DFT results

Al1 Bi1 Sb2 Te6 (R3m), biaxially strained by +2.4% in the (0001) plane by optB88-vdW -> strain energy Es 7.805 meV per atom, mean in-plane stress σ∥ (positive = tensile) 1.512 GPa
Hf1 Se8 Zr3 (C2/m), uniaxial [100] strain of +2.4% by r2SCAN -> strain energy Es 2.612 meV per atom, applied uniaxial stress (σ > 0 for tension) 1.367 GPa
Co1 Fe1 Mn2 (P4/mmm), uniaxial [001] strain of +2% by MACE-MPA-0 (machine-learned potential) -> strain energy Es 1.754 meV per atom, applied uniaxial stress (σ > 0 for tension) 2.269 GPa
Ge5 Si9 (R3m), biaxially strained by +1.5% in the (10-10) plane by Tersoff (force field) -> strain energy Es 5.335 meV per atom, mean in-plane stress σ∥ (positive = tensile) 2.671 GPa
Hf1 O8 Si1 Ti1 Zr1 (P2), biaxially strained by -2% in the (100) plane by r2SCAN -> strain energy Es 7.560 meV per atom, mean in-plane stress σ∥ (positive = tensile) -4.878 GPa
C36 Laves phase TiCo2, uniaxial [0001] strain of +1% by SevenNet-l3i5 (machine-learned potential) -> strain energy Es 0.707 meV per atom, applied uniaxial stress (σ > 0 for tension) 1.865 GPa
14H-silicon carbide (P3m1), [1-100] axis strained by +1.6%, remaining dimensions unchanged by PBEsol -> strain energy Es 3.950 meV per atom, applied uniaxial stress (σ > 0 for tension) 7.647 GPa
ThCr2Si2-type BaCu2S2, uniaxial [100] strain of -1% by PBE+D3 -> strain energy Es 0.697 meV per atom, applied uniaxial stress (σ > 0 for tension) -1.175 GPa